1. Na3Si3N5 (P-1): r2SCAN ΔE(VB1–VB2) 0.18 eV
2. Bi3 Cr1 Se6 (P21/m): r²SCAN+rVV10 distance to the convex hull 51 meV/atom, atomisation energy per atom 3.25 eV per atom, density 7.00 g cm⁻³, formation energy with SOC -0.415 eV per atom
3. Ga1 Pr2 (Pnma): r2SCAN Pr 5d projected DOS at the Fermi level (states/eV per Pr atom) 1.04, Ga 4s projected DOS at the Fermi level (states/eV per Ga atom) 0.037, Ga 4p projected DOS at the Fermi level (states/eV per Ga atom) 0.36
4. Ac1 F1 H2 (P63/mmc): r2SCAN DOS effective mass md* of the conduction band 2.5 mₑ, effective conduction band density of states (300 K) 9.8e+19 per cm³, CB1–CB2 separation 0.62 eV, valence-band hole effective mass 0.45 mₑ, hole density-of-states effective mass 0.48 mₑ, 300 K effective density of valence-band states NV 8.3e+18 per cm³
5. Co2 Mn1 N1 Pt1 (P4/mmm): r2SCAN Mn 3d projected DOS at the Fermi level (states/eV per Mn atom) 0.28, Co 3d projected DOS at the Fermi level (states/eV per Co atom) 0.85, Pt 5d projected DOS at the Fermi level (states/eV per Pt atom) 0.28, N 2p projected DOS at the Fermi level (states/eV per N atom) 0.18
6. Ca1 Ge1 O3 (P-1): r2SCAN elastic tensor component C45 1.4 GPa, elastic tensor component C46 -8.2 GPa, elastic tensor component C56 -1.8 GPa
7. Na2Ni2CoO6 (C2/m): r²SCAN+U DOS effective mass md* of the conduction band 7.9 mₑ, effective conduction band density of states (300 K) 5.6e+20 per cm³, E(next same-spin CB) − E(lowest CB) 0.22 eV, valence-band hole effective mass 2.6 mₑ, hole density-of-states effective mass 5.9 mₑ, 300 K effective density of valence-band states NV 3.6e+20 per cm³
8. Al2 Pd1 (Pnma): r2SCAN unscreened intraband plasma energy 4.04 eV, smallest principal Drude plasma energy ħω_p 3.77 eV, energy of the lowest plasmon mode 17.58 eV, fraction of incident sunlight absorbed by an opaque specimen 41 %, visible light transmission (VLT) through a 10 nm film 16 %, hyperbolic bandwidth 0.00 eV
9. Pd3 Zn4 (Immm): r2SCAN Pd 4d orbital occupancy per atom 9.6, palladium 4d band centre (filled states only, Fermi level at zero) -3.31 eV, Zn 3d orbital occupancy per atom 10, zinc 3d band centre (filled states only, Fermi level at zero) -7.55 eV
10. As1 Hf4 Ni2 Sb1 (Pm): r2SCAN calculated band gap with SOC 0.00 eV
11. LiMnF4·H2O (Pnma): r²SCAN+U principal component of the electric field gradient at the lithium site -0.087 ×10²¹ V/m², Li quadrupolar asymmetry parameter ηQ 0.12, magnitude of the Li quadrupole coupling constant 0.084 MHz, frequency of the uppermost Li NQR line 0.042 MHz, principal component of the electric field gradient at the manganese site -3.38 ×10²¹ V/m², Mn quadrupolar asymmetry parameter ηQ 0.21
12. N4 Pa1 Sr2 Y1 (P2/m): r²SCAN shifted to the HSE06 gap refractive index at 589 nm at 7° to the c axis 2.73, refractive index at 589 nm nearly normal to the bc plane 2.89, refractive index n along [010] at λ = 589 nm 2.96
13. In2 Sc9 Zr1 (P4/mmm): r2SCAN (remark: metallic, and in good metals electrons carry most of the heat) K/μ 1.78, compressional wave velocity 5.14 km s⁻¹, shear-wave speed cs 2.91 km s⁻¹, mean acoustic wave velocity 3.24 km s⁻¹, characteristic Debye temperature Θ 336 K, κL,min 0.74 W/(m·K)
14. BaSrF4 (R-3m): r2SCAN nearest-neighbour bond length d(Sr–F) 2.49 Å, nearest-neighbour bond length d(Ba–F) 2.64 Å
15. In1 S5 Y7 (Cmcm): r2SCAN principal component of the electric field gradient at the indium site 7.72 ×10²¹ V/m², In quadrupolar asymmetry parameter ηQ 0.15, magnitude of the In quadrupole coupling constant 144 MHz, frequency of the uppermost In NQR line 24.0 MHz
16. Ag9 Ca3 In2 (Immm): r2SCAN ε1 at 633 nm -17, optical dielectric constant (imaginary part, 633 nm) 10